Calculated properties

Compound  Case  Functional  Remark  Result
conversion of [Cu(H2O)4]⁺ plus C10H8N2 to [Cu(C10H8N2)(H2O)2]⁺ plus 2 H2O in aqueous medium  ligand, in any protonation state: 2,2′-bipyridine  r2SCAN-D4/SMD//B3LYP-D4 with 12 explicit outer waters  the same calculation in ωB97M-V/SMD missed its lab check; the method's mean absolute error on like measurements is 2.9 log units  log K for binding at 25 °C 12.0
[Zn(H2O)6]²⁺ + C7H4O3²⁻ = [Zn(C7H4O3)(H2O)4] + 2 H2O (aqueous)  ligand, in any protonation state: salicylate  PBE0-D3(BJ)/SMD//B3LYP-D4 with 12 explicit outer waters  the same calculation in ωB97M-V/SMD missed its lab check; the method's mean absolute error on like measurements is 3.3 log units; a structure keeps a stray imaginary mode  log K for binding at 25 °C 9.5
aqueous-phase ligand exchange equilibrium [Cr(C3H4N2)(H2O)5]³⁺ + C3H4N2 ⇄ [Cr(C3H4N2)2(H2O)4]³⁺ + H2O  ligand, in any protonation state: pyrazole  PBE0-D3(BJ)/SMD//B3LYP-D4 with 12 explicit outer waters  the same calculation in ωB97M-V/SMD missed its lab check; the method's mean absolute error on like measurements is 3.3 log units  log K for binding at 25 °C 4.0
reaction [Au(C2H3O2)(H2O)] + C2H3O2⁻ ⇌ [Au(C2H3O2)2]⁻ + H2O in aqueous solution  ligand, in any protonation state: acetate  ωB97M-V/SMD//B3LYP-D4 with 12 explicit outer waters  this method missed its lab check; the method's mean absolute error on like measurements is 2.5 log units  log K for binding at 25 °C 1.6; standard Gibbs free energy change for the reaction at 25 °C -9.2 kJ mol⁻¹
the aqueous equilibrium [Cr(NH2OH)(H2O)5]³⁺ + NH2OH ⇌ [Cr(NH2OH)2(H2O)4]³⁺ + H2O  ligand, in any protonation state: hydroxylamine  ωB97M-V/SMD//B3LYP-D4 with no outer waters  this method missed its lab check; the method's mean absolute error on like measurements is 9.3 log units  log K for binding at 25 °C 6.7; standard Gibbs free energy change for the reaction at 25 °C -38.4 kJ mol⁻¹
[Sr(H2O)9]²⁺ + C4H4O6²⁻ = [Sr(C4H4O6)(H2O)6] + 3 H2O (aqueous)  ligand, in any protonation state: L-tartrate  r2SCAN-D4/SMD//B3LYP-D4 with no outer waters  the same calculation in ωB97M-V/SMD missed its lab check; the method's mean absolute error on like measurements is 10.1 log units  log K for binding at 25 °C 5.2
reaction [Ga(NO3)2(H2O)4]⁺ + NO3⁻ ⇌ [Ga(NO3)3(H2O)3] + H2O in water  ligand, in any protonation state: nitrate  ωB97M-V/SMD//B3LYP-D4 with 12 explicit outer waters  this method missed its lab check; the method's mean absolute error on like measurements is 2.5 log units  log K for binding at 25 °C -5.4; standard Gibbs free energy change for the reaction at 25 °C 30.9 kJ mol⁻¹
reaction [Ir(H2O)6]³⁺ + C6H4N3⁻ ⇌ [Ir(C6H5N3)(OH)(H2O)4]²⁺ + H2O in aqueous solution  ligand, in any protonation state: benzotriazole  PBE0-D3(BJ)/SMD//B3LYP-D4 with no outer waters  the same calculation in ωB97M-V/SMD missed its lab check; the method's mean absolute error on like measurements is 10.0 log units  log K for binding at 25 °C 26.5
the aqueous equilibrium [Ga(H2O)6]³⁺ + C6H12NO4⁻ ⇌ [Ga(C6H12NO4)(H2O)2]²⁺ + 4 H2O  ligand, in any protonation state: bicinate  ωB97M-V/SMD//B3LYP-D4 with 12 explicit outer waters  this method missed its lab check; the method's mean absolute error on like measurements is 2.5 log units  log K for binding at 25 °C 11.7; standard Gibbs free energy change for the reaction at 25 °C -66.9 kJ mol⁻¹
aqueous reaction [Ga(H2O)6]3+ + C6H6NO63- ⇄ [Ga(C6H6NO6)(H2O)2] + 4 H2O  ligand, in any protonation state: nitrilotriacetate  ωB97M-V/C-PCM//B3LYP-D4 with no outer waters  the same calculation in ωB97M-V/SMD missed its lab check  log K for binding at 25 °C 69.1
aqueous equilibrium [La(H2O)9]³⁺ + Br⁻ ⇌ [LaBr(H2O)7]²⁺ + 2 H2O  -  PBE0-D3(BJ)/SMD//B3LYP-D4 with no outer waters  the same calculation in ωB97M-V/SMD missed its lab check; the method's mean absolute error on like measurements is 10.0 log units  log K for binding at 25 °C 2.0
C5HF6O2⁻ binding to [Ce(H2O)8]³⁺ in water to give [Ce(C5HF6O2)(H2O)6]²⁺ with release of 2 H2O  ligand, in any protonation state: hexafluoroacetylacetonate  r2SCAN-D4/SMD//B3LYP-D4 with no outer waters  the same calculation in ωB97M-V/SMD missed its lab check; the method's mean absolute error on like measurements is 10.1 log units; Ce's f orbital was held fixed, which can move it by several kJ/mol  log K for binding at 25 °C 6.8
reaction [Hg(NH2OH)(H2O)5]²⁺ + NH2OH ⇌ [Hg(NH2OH)2(H2O)3]²⁺ + 2 H2O in aqueous solution  ligand, in any protonation state: hydroxylamine  r2SCAN-D4/SMD//B3LYP-D4 with no outer waters  the same calculation in ωB97M-V/SMD missed its lab check; the method's mean absolute error on like measurements is 10.1 log units  log K for binding at 25 °C 9.0
the aqueous equilibrium [Al(H2O)6]³⁺ + C9H6NO⁻ ⇌ [Al(C9H6NO)(H2O)4]²⁺ + 2 H2O  ligand, in any protonation state: 8-hydroxyquinolinate  ωB97M-V/C-PCM//B3LYP-D4 with no outer waters  the same calculation in ωB97M-V/SMD missed its lab check  log K for binding at 25 °C 33.0
the aqueous equilibrium [Au(C2H3N3)(OH)] + C2H2N3⁻ ⇌ [Au(C2H2N3)2]⁻ + H2O  ligand, in any protonation state: 1,2,4-triazole  r2SCAN-D4/SMD//B3LYP-D4 with no outer waters  the same calculation in ωB97M-V/SMD missed its lab check; the method's mean absolute error on like measurements is 10.1 log units  log K for binding at 25 °C 14.6
the aqueous equilibrium [Cu(H2O)6]²⁺ + C5HF6O2⁻ ⇌ [Cu(C5HF6O2)(H2O)4]⁺ + 2 H2O  ligand, in any protonation state: hexafluoroacetylacetonate  r2SCAN-D4/SMD//B3LYP-D4 with 12 explicit outer waters  the same calculation in ωB97M-V/SMD missed its lab check; the method's mean absolute error on like measurements is 2.9 log units  log K for binding at 25 °C 7.2
the aqueous equilibrium [Ce(H2O)8]³⁺ + NO3⁻ ⇌ [Ce(NO3)(H2O)7]²⁺ + H2O  ligand, in any protonation state: nitrate  PBE0-D3(BJ)/SMD//B3LYP-D4 with no outer waters  the same calculation in ωB97M-V/SMD missed its lab check; the method's mean absolute error on like measurements is 10.0 log units  log K for binding at 25 °C 2.3
reaction [Ir(H2O)6]³⁺ + C3H3N2⁻ ⇌ [Ir(C3H4N2)(OH)(H2O)4]²⁺ + H2O in aqueous solution  ligand, in any protonation state: pyrazole  r2SCAN-D4/SMD//B3LYP-D4 with 12 explicit outer waters  the same calculation in ωB97M-V/SMD missed its lab check; the method's mean absolute error on like measurements is 2.9 log units; a structure keeps a stray imaginary mode  log K for binding at 25 °C 21.4
reaction [Bi(C2H3O2)(H2O)6]²⁺ + C2H3O2⁻ ⇌ [Bi(C2H3O2)2(H2O)5]⁺ + H2O in aqueous solution  ligand, in any protonation state: acetate  PBE0-D3(BJ)/SMD//B3LYP-D4 with 12 explicit outer waters  the same calculation in ωB97M-V/SMD missed its lab check; the method's mean absolute error on like measurements is 3.3 log units; a structure keeps a stray imaginary mode  log K for binding at 25 °C 4.0